Calculated properties

| Formula | Symmetry | System | Theory | r2SCAN E_ads(NH3, molecular) [eV] |
|---|---|---|---|---|
| tetragonal La4Sb2O | I4/mmm, no. 139 | (112)-oriented surface | r2SCAN meta-GGA | -0.87 |
| Sc3SiTe2 | P-3m1 | (01-12) surface | r2SCAN meta-GGA | -1.11 |
| hexagonal Nb3VSe6 | P6322, no. 182 | (0001)-oriented surface | r2SCAN meta-GGA | -1.47 |
| rock-salt scandium monosulphide | Fm-3m, no. 225 | (100)-oriented surface | r2SCAN meta-GGA | -0.80 |
| orthorhombic NbFeAl | Amm2, no. 38 | (100)-oriented surface | r2SCAN meta-GGA | -0.99 |
| orthorhombic Th3SiBi2 | Fddd, no. 70 | (010)-oriented surface | r2SCAN meta-GGA | -1.08 |
| orthorhombic Zr2Co2Ga | Immm, no. 71 | (001)-oriented surface | r2SCAN meta-GGA | -1.08 |
| orthorhombic Tb4PTe3 | Cmmm, no. 65 | (201)-oriented surface | r2SCAN meta-GGA | -1.00 |
| orthorhombic CaNiIn4 | Pmma, no. 51 | (001)-oriented surface | r2SCAN meta-GGA | -0.92 |
| cubic Ta4Ni2C | Fd-3m, no. 227 | (111)-oriented surface | r2SCAN meta-GGA | -1.59 |
| orthorhombic ErMnGe | Pnma, no. 62 | (210)-oriented surface | r2SCAN meta-GGA | -1.21 |
| orthorhombic Sc2Ge3 | Immm, no. 71 | (011)-oriented surface | r2SCAN meta-GGA | -1.03 |
| tetragonal LaInO | P4/nmm, no. 129 | (102)-oriented surface | r2SCAN meta-GGA | -0.84 |
| Sc3AsTe2 | C2/m | (10-1) surface | r2SCAN meta-GGA | -1.07 |
| cubic manganese gallium nitride | Pm-3m, no. 221 | (100)-oriented surface | r2SCAN meta-GGA | -0.97 |
| tetragonal ZrTiN2 | P4/mmm, no. 123 | (110)-oriented surface | r2SCAN meta-GGA | -0.85 |
| ThSbSe | P4/nmm | (001) surface | r2SCAN meta-GGA | -1.01 |
| monoclinic Au2AsP2 | C2/m, no. 12 | (111)-oriented surface | r2SCAN meta-GGA | -1.11 |
| inverse perovskite Eu3PbO | - | (100)-oriented surface | r2SCAN meta-GGA | -0.56 |
| tetragonal gadolinium dicarbide | - | (001)-oriented surface | r2SCAN meta-GGA | -0.75 |
| orthorhombic cobalt arsenide sulfide | Pmn21, no. 31 | (110)-oriented surface | r2SCAN meta-GGA | -1.09 |
| Sc6Se5 | C2/m | (10-1) surface | r2SCAN meta-GGA | -0.96 |
| tetragonal Nb5Sb4 | I4/m, no. 87 | (110)-oriented surface | r2SCAN meta-GGA | -1.06 |
| full-Heusler Co2TiGa | - | (110)-oriented surface | r2SCAN meta-GGA | -1.14 |
| hexagonal EuZn5 | P6/mmm, no. 191 | (10-10)-oriented surface | r2SCAN meta-GGA | -0.74 |
| cubic Sc4Ge3 | I-43d, no. 220 | (100)-oriented surface | r2SCAN meta-GGA | -1.41 |
| trigonal EuZn2Sb2 | P-3m1, no. 164 | (0001)-oriented surface | r2SCAN meta-GGA | -0.76 |
| monoclinic Ba2Cu5Si4 | C2/m, no. 12 | (001)-oriented surface | r2SCAN meta-GGA | -0.68 |
| Ba6In5N | R-3c | (10-14) surface | r2SCAN meta-GGA | -0.69 |
| Sc5Ge2 | C2/c | (111) surface | r2SCAN meta-GGA | -1.17 |
| Sc3ZrO | Cm | (100) surface | r2SCAN meta-GGA | -1.05 |
| HfTiC2 | R-3m | (10-14) surface | r2SCAN meta-GGA | -0.91 |